Calculated properties

Crystal  Symmetry  Theory  Result
scottyite (BaCu2Si2O7)  -  r2SCAN+U  field gradient Vzz (Ba) -6.63 ×10²¹ V/m²; field gradient's asymmetry (Ba) 0.08; quadrupole coupling size (Ba) 37.8 MHz; highest NQR line (Ba) 18.9 MHz; field gradient Vzz (Cu) -8.85 ×10²¹ V/m²; field gradient's asymmetry (Cu) 0.33
hexagonal K3Nb3Si2O13  No. 190  DFT-r2SCAN  field gradient Vzz (K) -1.19 ×10²¹ V/m²; field gradient's asymmetry (K) 0.23; quadrupole coupling size (K) 1.73 MHz; highest NQR line (K) 0.872 MHz; field gradient Vzz (Nb) -5.34 ×10²¹ V/m²; field gradient's asymmetry (Nb) 0.20
orthorhombic Ba2GaBiSb  No. 59  r2SCAN+rVV10  field gradient Vzz (Ba) -0.65 ×10²¹ V/m²; field gradient's asymmetry (Ba) 0.80; quadrupole coupling size (Ba) 3.70 MHz; highest NQR line (Ba) 2.04 MHz; field gradient Vzz (Ga) 7.93 ×10²¹ V/m²; field gradient's asymmetry (Ga) 0.95
tetragonal PdCuZn  No. 107  DFT-r2SCAN  field gradient Vzz (Pd) 1.32 ×10²¹ V/m²; field gradient's asymmetry (Pd) 0.00; quadrupole coupling size (Pd) 21.1 MHz; highest NQR line (Pd) 6.34 MHz; field gradient Vzz (Cu) -0.88 ×10²¹ V/m²; field gradient's asymmetry (Cu) 0.00
trigonal BaSrZn2In2  No. 164  DFT-r2SCAN  field gradient Vzz (Ba) -3.48 ×10²¹ V/m²; field gradient's asymmetry (Ba) 0.00; quadrupole coupling size (Ba) 19.9 MHz; highest NQR line (Ba) 9.93 MHz; field gradient Vzz (Sr) 3.10 ×10²¹ V/m²; field gradient's asymmetry (Sr) 0.00
monoclinic Na3Co2SbO6  No. 12  r2SCAN+U  field gradient Vzz (Co) 10.1 ×10²¹ V/m²; field gradient's asymmetry (Co) 0.07; quadrupole coupling size (Co) 103 MHz; highest NQR line (Co) 22.1 MHz; field gradient Vzz (Sb) 2.81 ×10²¹ V/m²; field gradient's asymmetry (Sb) 0.37
Sc5Mg2Pd2Pt  P4/mbm  DFT-r2SCAN  field gradient Vzz (Mg) -0.59 ×10²¹ V/m²; field gradient's asymmetry (Mg) 0.56; quadrupole coupling size (Mg) 2.84 MHz; highest NQR line (Mg) 0.808 MHz; field gradient Vzz (Pd) 8.37 ×10²¹ V/m²; field gradient's asymmetry (Pd) 0.98
orthorhombic MgPd5P2  No. 71  DFT-r2SCAN  field gradient Vzz (Mg) 1.37 ×10²¹ V/m²; field gradient's asymmetry (Mg) 0.68; quadrupole coupling size (Mg) 6.57 MHz; highest NQR line (Mg) 1.83 MHz; field gradient Vzz (P) -5.43 ×10²¹ V/m²; field gradient's asymmetry (P) 0.71